Computed values

| Crystal | Case | Method | Remark | Result |
|---|---|---|---|---|
| single Bi atom on freestanding 1T-SnS₂ monolayer with two S vacancies at nearest sites on opposite faces | where it lands | r²SCAN+rVV10 | the spin state depends on the k-mesh | N↑ − N↓ 1 μ_B |
| am-InGaZnO₄ | In atom (bonded to 6 O at 2.07 to 2.22 Å), defect-free, quenched sample 6 | r²SCAN | such values missed their lab check, which had only other elements; a learned potential made the glass | quadrupole coupling constant C_Q of ¹¹⁵In 168 MHz; η_Q 0.82 |
| gaseous (SiH3)2O | name: disiloxane | binary-encounter-Bethe (BEB) theory on Hartree-Fock orbitals with an ωB97M-V threshold | not checked against measurements | Maxwellian-averaged ionization rate coefficient at an electron temperature of 2 eV 1.3e-16 m³/s; Maxwellian-averaged ionization rate coefficient at an electron temperature of 3 eV 1.4e-15 m³/s; Maxwellian-averaged ionization rate coefficient at an electron temperature of 5 eV 1.1e-14 m³/s; Maxwellian-averaged ionization rate coefficient at an electron temperature of 10 eV 6.1e-14 m³/s |
| AlH(CH₃)₂I* + TiI₃* → Al(CH₃)₂I* + TiHI₃* on Al₃Ti(110) (Al termination) | - | r²SCAN+rVV10//rev-vdW-DF2 | this method puts whole depositions too far uphill; a bond is so stretched that an adsorbate may be little more than its pieces; an adsorbate has partly split | reaction energy E_rxn, non-interacting separate adsorbates -0.08 eV |